Q: What does transition-state theory on rev-vdW-DF2//r²SCAN+rVV10 give for acetylacetone (enol) adsorbed on methylated amorphous SiO2 with 2.8 Si-CH3/nm² and 1.4 OH/nm² (model of SiOCH) (supercell area 1.45 nm², p_gas = 10 Pa) (remark: not checked against measurements; one patch of a glass that a learned potential made; the slab may have a lower form)?
A: The log₁₀ of the equilibrium fractional surface coverage of the undissociated molecule at 250 °C, reactions excluded is -6.6.

Task: estimate the transition-state theory on rev-vdW-DF2//r²SCAN+rVV10 result for (cyclopentadienyl)tris(dimethylamido)hafnium adsorbed on a full inhibitor layer of thiophene (bound by thiophene → C4H4S*; 2.7 per nm²) on clean (110) facet of W (supercell area 1.48 nm², p_gas = 10 Pa) (remark: not checked against measurements; with estimated vibrations).
Answer: log₁₀ of the equilibrium fractional surface coverage of the undissociated molecule at 250 °C, reactions excluded -7.8